BaPdF4 in I4/mcm, -1.5% biaxial strain in the (110) plane by PET-OMat-S (machine-learned potential) -> E_strain 2.076 meV/atom, average in-plane normal stress (+ tensile, − compressive) -1.262 GPa
delafossite CuTaN2 in R-3m, -0.8% biaxial strain in the (10-10) plane by GGA-PBE -> harmonic mean of the directional hole effective masses 0.332 m_e, E_strain 2.807 meV/atom, average in-plane normal stress (+ tensile, − compressive) -3.919 GPa
Ta2W2Mo in I4mm by GGA-PBE -> density of states within about 0.2 eV of the Fermi energy 0.516 states/eV per atom
Bi1 In1 S2 in P-6m2, no. 187, at a pressure of 6 GPa by GGA-PBEsol -> density of states within about 0.2 eV of the Fermi energy 0.280 states/eV per atom, Fermi-surface average of v_F 5.061 10⁵ m/s
C3 Ge1 Ta4 in P-43m, no. 215 by GGA-PBE -> bulk modulus K 171 GPa
As1 Ca1 Mn2 P1 in P3m1, no. 156 by GGA-PBE -> elastic constant C33 118.9 GPa, elastic constant C44 47.01 GPa
ordered Si0.5Sn0.5 in Pmma, no. 51, uniaxial [010] strain of -1% by GFN1-xTB (tight binding) -> E_strain 0.542 meV/atom, uniaxial stress σ (positive in tension) -0.633 GPa
Ta1 W3 in P2/m, no. 10 by SevenNet-0 (machine-learned potential) -> formation enthalpy -0.19 eV atom⁻¹